compound & case & method & remark & result \\
\hline
breaking of the Si-N bond by OH⁻(aq) in SiN_x modeled as the cluster Si(OH)2F-NHSiH3 & 3 further explicit waters, etchant at 1 mol/L, associative path & ωB97M-V/SMD//B3LYP-D4 & this method missed its lab check & ΔE_elec of the adduct intermediate Int3 vs. separated reactants -82.8 kJ mol⁻¹; TS4 electronic energy relative to infinitely separated reactants (Si-N bond scission) -79.1 kJ mol⁻¹; product complex (PC) electronic energy relative to infinitely separated reactants -121.2 kJ mol⁻¹ \\
SiF3-NHSiH3 + N(CH3)4⁺/OH⁻ reaction in water (Si–N cleavage, silicon nitride cluster model) & 3 further explicit waters, etchant at 1 mol/L, its parts already together, associative path & ωB97M-V/SMD//B3LYP-D4 & this method missed its lab check & ΔE_elec of the adduct intermediate Int3 vs. separated reactants -117.5 kJ mol⁻¹; TS4 electronic energy relative to infinitely separated reactants (Si-N bond scission) -116.4 kJ mol⁻¹; product complex (PC) electronic energy relative to infinitely separated reactants -175.7 kJ mol⁻¹ \\
breaking of the Si-N bond by HF2⁻(aq) in SiN_x modeled as the cluster Si(NH2)2F-NHSiH3 & 2 further explicit waters, etchant at 1 mol/L, associative path & ωB97M-V/SMD//B3LYP-D4 & this method missed its lab check & ΔE_elec of the adduct intermediate Int3 vs. separated reactants -97.7 kJ mol⁻¹; electronic energy of the fourth transition state (hydrogen transfer) relative to the isolated reactants -66.4 kJ mol⁻¹; ΔE_elec of adduct IM4 relative to the isolated reactants -72.9 kJ mol⁻¹; electronic energy of the fifth transition state relative to the separated reactants (H transfer) -55.2 kJ/mol; ΔE_elec of the adduct Int5 relative to infinitely separated reactants -65.4 kJ mol⁻¹; electronic energy of the sixth transition state relative to the separated reactants (Si-N breaks) -57.3 kJ/mol \\
breaking of the Si-O bond in a cluster model of SiO2, SiF3-OSi(OH)2F, on reaction with HF2⁻ in the aqueous phase & 3 further explicit waters, etchant at 1 mol/L, associative path & ωB97M-V/SMD//B3LYP-D4 & this method missed its lab check & ΔE_elec of the adduct intermediate Int3 vs. separated reactants -133.2 kJ mol⁻¹; TS4 electronic energy relative to infinitely separated reactants (Si-O bond scission) -118.4 kJ mol⁻¹; product complex (PC) electronic energy relative to infinitely separated reactants -148.3 kJ mol⁻¹ \\
hydrolysis of Si(OSiH3)2F–OSiH3 (a cluster mimicking SiO2) at the Si–O bond promoted by H3PO4(aq) & 3 further explicit waters, etchant at 1 mol/L, associative path & ωB97M-V/SMD//B3LYP-D4 & this method missed its lab check & ΔE_elec of the adduct intermediate Int3 vs. separated reactants -8.1 kJ mol⁻¹; TS4 electronic energy relative to infinitely separated reactants (Si-O bond scission) -13.2 kJ mol⁻¹; product complex (PC) electronic energy relative to infinitely separated reactants -27.5 kJ mol⁻¹ \\
SiF3-NHSi(OH)3 + HF reaction in water (Si–N bond breaking, silicon nitride cluster model) & 3 further explicit waters, etchant at 1 mol/L, associative path & ωB97M-V/SMD//B3LYP-D4 & this method missed its lab check & ΔE_elec of the adduct intermediate Int3 vs. separated reactants -132.8 kJ mol⁻¹; TS4 electronic energy relative to infinitely separated reactants (Si-N bond scission) -85.4 kJ mol⁻¹; product complex (PC) electronic energy relative to infinitely separated reactants -140.6 kJ mol⁻¹ \\
the aqueous cleavage of the Si-N bond of Si(NH2)2(OH)-NHSiH3 (a cluster model of silicon nitride) by NH2OH (by its O) & 3 further explicit waters, etchant at 1 mol/L, associative path & ωB97M-V/SMD//B3LYP-D4 & this method missed its lab check & ΔE_elec of the adduct intermediate Int3 vs. separated reactants -40.2 kJ mol⁻¹; TS4 electronic energy relative to infinitely separated reactants (Si-N bond scission) -27.8 kJ mol⁻¹; product complex (PC) electronic energy relative to infinitely separated reactants -95.8 kJ mol⁻¹ \\
Si(NH2)3-N(SiH3)2 + HF reaction in water (Si–N bond breaking, silicon nitride cluster model) & 3 further explicit waters, etchant at 1 mol/L, associative path & ωB97M-V/SMD//B3LYP-D4 & this method missed its lab check & ΔE_elec of the adduct intermediate Int3 vs. separated reactants -132.7 kJ mol⁻¹; electronic energy of the fourth transition state relative to the separated reactants (2 H transfers) -50.4 kJ/mol; ΔE_elec of adduct IM4 relative to the isolated reactants -73.0 kJ mol⁻¹; Eel(TS5, Si–N cleavage) − Eel(separated reactants) -69.1 kJ mol⁻¹; product complex (PC) electronic energy relative to infinitely separated reactants -141.8 kJ mol⁻¹ \\
the aqueous cleavage of the Si-O bond of SiF3-OAs(OH)2 (a cluster model of arsenic-doped oxide) by OH⁻ & 3 further explicit waters, etchant at 1 mol/L, associative path & ωB97M-V/SMD//B3LYP-D4 & this method missed its lab check & ΔE_elec of the adduct intermediate Int3 vs. separated reactants -126.1 kJ mol⁻¹; electronic energy of the fourth transition state (hydrogen transfer) relative to the isolated reactants -99.6 kJ mol⁻¹; ΔE_elec of adduct IM4 relative to the isolated reactants -102.7 kJ mol⁻¹; electronic energy of the fifth transition state relative to the separated reactants (Si-O breaks and H transfer) -102.7 kJ/mol; product complex (PC) electronic energy relative to infinitely separated reactants -155.9 kJ mol⁻¹ \\
the aqueous cleavage of the Si-O bond of SiH-O at a corner of the cage Si4O6, whose other corners bear H (a cluster model of hydrogen silsesquioxane) by water (helped by H3PO4) & 3 further explicit waters, etchant at 1 mol/L, associative path & ωB97M-V/SMD//B3LYP-D4 & this method missed its lab check & ΔE_elec of the adduct intermediate Int3 vs. separated reactants -31.3 kJ mol⁻¹; electronic energy of the fourth transition state relative to the separated reactants (Si-O breaks and 3 H transfers) 5.6 kJ/mol; product complex (PC) electronic energy relative to infinitely separated reactants -114.8 kJ mol⁻¹ \\
the aqueous cleavage of the Si-N bond of Si(NH2)3-NHSi(CH3)3 (a cluster model of SiCN) by water & 3 further explicit waters, in pure water, associative path & ωB97M-V/SMD//B3LYP-D4 & this method missed its lab check & ΔE_elec of the adduct intermediate Int3 vs. separated reactants -50.9 kJ mol⁻¹; TS4 electronic energy relative to infinitely separated reactants (Si-N bond scission) -35.3 kJ mol⁻¹; product complex (PC) electronic energy relative to infinitely separated reactants -105.0 kJ mol⁻¹ \\
water attack on cluster-modeled SiO2 (SiF3-OSi(OH)3) with Si-O bond rupture in aqueous solution & 3 further explicit waters, in pure water, associative path & ωB97M-V/SMD//B3LYP-D4 & this method missed its lab check & ΔE_elec of the adduct intermediate Int3 vs. separated reactants -38.9 kJ mol⁻¹; TS4 electronic energy relative to infinitely separated reactants (Si-O bond scission) -34.6 kJ mol⁻¹; product complex (PC) electronic energy relative to infinitely separated reactants -55.5 kJ mol⁻¹ \\
H3O⁺-assisted Si–O cleavage by aqueous HF in SiF3-OGe(OH)3 (a cluster model of oxidized SiGe) & 3 further explicit waters, etchant at 1 mol/L, its parts already together, associative path & ωB97M-V/SMD//B3LYP-D4 & this method missed its lab check & ΔE_elec of the adduct intermediate Int3 vs. separated reactants -82.0 kJ mol⁻¹; TS4 electronic energy relative to infinitely separated reactants (Si-O bond scission) -57.7 kJ mol⁻¹; product complex (PC) electronic energy relative to infinitely separated reactants -63.0 kJ mol⁻¹ \\
breaking of the Ti-O bond in a cluster model of TiO2, TiF3-OTi(OH)3, on reaction with HF2⁻ in the aqueous phase & 3 further explicit waters, etchant at 1 mol/L, a path on which the metal first binds the new group & ωB97M-V/SMD//B3LYP-D4 & this method missed its lab check; includes the metal's uptake of water; the metal may hold too few waters; forms with a further bridge, which can be much lower, were left out & electronic energy of the third intermediate relative to the separated reactants (with the bond whole and a new group other than water on the metal) -151.0 kJ/mol; TS4 electronic energy relative to infinitely separated reactants (Ti-O bond scission) -112.4 kJ mol⁻¹; product complex (PC) electronic energy relative to infinitely separated reactants -153.0 kJ mol⁻¹ \\
aqueous Ge–O bond hydrolysis in the SiGe oxide cluster model Ge(OH)3-OSiH3 & 3 further explicit waters, in pure water, associative path & ωB97M-V/SMD//B3LYP-D4 & this method missed its lab check & ΔE_elec of the adduct intermediate Int3 vs. separated reactants -15.3 kJ mol⁻¹; TS4 electronic energy relative to infinitely separated reactants (Ge-O bond scission) -15.3 kJ mol⁻¹; product complex (PC) electronic energy relative to infinitely separated reactants -33.7 kJ mol⁻¹ \\
H3PO4-aided reaction of Si(NH2)F2-N(SiH3)2 (SiN cluster model) with liquid water to break the Si-N bond & 3 further explicit waters, etchant at 1 mol/L, associative path & ωB97M-V/SMD//B3LYP-D4 & this method missed its lab check & ΔE_elec of the adduct intermediate Int3 vs. separated reactants -116.0 kJ mol⁻¹; electronic energy of the fourth transition state relative to the separated reactants (Si-O breaks and H transfer) -73.5 kJ/mol; ΔE_elec of adduct IM4 relative to the isolated reactants -91.4 kJ mol⁻¹; electronic energy of the fifth transition state relative to the separated reactants (H transfer) -52.3 kJ/mol; ΔE_elec of the adduct Int5 relative to infinitely separated reactants -83.7 kJ mol⁻¹; electronic energy of the sixth transition state relative to the separated reactants (Si-N breaks) -49.8 kJ/mol \\